Calculations on HfSiTe (P4/nmm) with vdW-DF-cx (remark: without LO-TO splitting) yield a maximum zone-center phonon frequency (no LO-TO splitting) of 328 cm^-1.

Calculations on ordered InP$_{0.2}$As$_{0.8}$ (I$\bar{4}$m2) (under uniaxial strain of +3% in the [110] direction, other dimensions fixed) with GFN1-xTB (tight binding) yield a strain energy E$_{s}$ of 5.253 meV per atom and a uniaxial stress (tension positive) of 1.993 GPa.

With r2SCAN, we obtain for MoPt2-type VPt2 (Immm) (+2.4% biaxial strain in the (100) plane, other dimensions held) a computed energy gap of 0.00 eV.

Calculations on Pb7S6Se (C2/m) (-1% uniaxial strain along [001]) with PBEsol yield a strain energy E$_{s}$ of 0.421 meV per atom and a uniaxial stress (tension positive) of -0.511 GPa.